Simulation summary

formula; case; method; remark; Pt 4f7/2 binding energy (referenced to the Fermi level, calibrated to one measured line) [eV]; Pt 4f7/2 relative binding energy (substrate line set to zero) [eV]
uncovered (111) face of platinum; "surface Pt atom (bonded to 9 Pt, and to Al of the adsorbate; 0.1 Å above the adsorbate-free surface's top heavy atom; one of 3 alike) beside reacted AlMe3 (split into CH3Al (on Pt) and 2 × CH3 (on Pt)), surface concentration Γ = 0.94 nm⁻²"; RPBE ΔSCF on r²SCAN+rVV10 geometries; "its lab check passed, but had no case like this; other products may be lower"; 71.06; 0.00